Within rev-vdW-DF2, Rh(C2H4)2* on Al/Rh-terminated RhAl(110) precovered with 4.0 Al(CH3)/nm² (lateral cell area: 1.01 nm²) (remark: an adsorbed state may be short-lived) is found to have a Bader net charge Q_ads of -1.29 e, an adsorbate-induced work function change of -0.01 eV and a wavenumber of the stiffest harmonic adsorbate mode of 3133 cm^-1. Within DFT (r2SCAN), an additional S atom in a-Ta4N5 (in a single cell, at the maximum saddle of the easiest endless path, nearby N 1.60, Ta 2.45, Ta 2.47, Ta 2.66, Ta 2.92, Ta 3.12 Å, excluding zero-point vibrations) (remark: not checked against measurements; a site's energy may be too low, if the glass itself settled; a most stable site has a host atom moved to another place, and a lower one may have been missed; for H in metallic glasses such barriers are mostly above the measured ones; a learned potential made the glass) is found to have an activation energy of the diffusion coefficient of 4.92 eV. Within RPBE, a Si dangling bond (backed by two Si and one Ge, a model of the Pb1 centre) near the interface of SiO2 on Si0.75Ge0.25(001) strained to Si (1.0 Å into the Si0.75Ge0.25 from interface 1, total charge 0, reaction: Si-F → bare Si + F in a nearby bond) (remark: one path at one site in one model; the bonds that change differ from those named; not checked against measurements) is found to have a ΔE‡ (forward) of 2.00 eV, an Ea,rev of 0.31 eV and a reaction energy ΔEr (EFS − EIS) of 1.70 eV. Within HSE06 ΔSCF on r2SCAN+rVV10 geometries, an I atom (in HISi; bonded to Si) of reacted SiH2I2 (split into H3IO2Si (with H2O2 from the slab, with no bond to the surface), H (on Ge) and I (on Ge)) on (OH + H)/Ge(100)-(2×1) (one pair per dimer, all OH on one side of the row) (θ = 0.78 nm⁻²) (remark: its lab check passed, but had no case like this; other products may be lower) is found to have an I 3d5/2 binding energy (referenced to the vacuum level of the adsorbate-free surface, calibrated to one measured line) of 624.91 eV. Within HSE06 (relaxed in HSE06), amorphous indium gallium oxide (1:5 In:Ga) with one O replaced by N (O site originally coordinated by three Ga atoms at 1.84, 1.90 and 1.98 Å) (remark: a learned potential made the glass; not checked against measurements, and a related check on crystals missed; one site in one model; includes a lasting rearrangement of the glass) is found to have an energy of the oxygen vacancy filling reaction with half a molecule of N2 (defect charge +2 unfilled and -1 filled, Fermi level at the conduction band minimum, negative if favoured) of 0.01 eV. Within HSE06 on r2SCAN geometries, Mn-doped 4H-SiC (P6₃mc, 3.0×10²¹ cm⁻³, 6.25% of Si sites substituted) (periodic supercell, dopant charge state q = 0, k site next to 4 C, undoped r2SCAN cell parameters, site point group 3m, SOC not included) (remark: not checked against measurements; another form is close in energy, and other methods may prefer it; the conduction band edge is ill-defined) is found to have a shift on doping of the fourth-lowest level into which the conduction band edge splits (majority spin) of 0.851 eV and a spectral weight of the fourth-lowest level into which the conduction band edge splits (majority spin) of 10 %. Within DFT (r2SCAN), an O atom (neighbours In at 2.11 Å (which has 5 O), In at 2.14 Å (6 O), In at 2.18 Å (5 O); 3.76 Å from the defect) at an O vacancy with one H 2.5 Å away (charge -1; as H on metal; the missing O was bonded to 3 In; the metals nearest to the vacant site are In at 1.7 Å, In at 2.0 Å, In at 2.5 Å, In at 3.3 Å and In at 4.0 Å) in In2O3 in the amorphous state (remark: such values missed their lab check; a learned potential made the glass; it may ionize in a larger cell; metals trap two of the electrons, and in HSE06 such forms are almost never as stable as charge +1) is found to have a ¹⁷O quadrupole coupling constant (C_Q) of 4.85 MHz and a quadrupole asymmetry parameter η of 0.53. Within rev-vdW-DF2, an ordered monolayer of C6H6O (R-OH → RO* + H*, R = phenyl, H* on a surface anion) on bare AlN(10-10) surface (packing density 2.59 molecules/nm², 2 per supercell) (remark: not checked against measurements) is found to have a SAM formation energy per molecule vs the unfunctionalized surface and gas-phase precursor (negative if exothermic) of -3.90 eV and a reaction energy per unit area relative to the uncoated surface and gas-phase molecules (negative = favorable) of -10.1 eV/nm².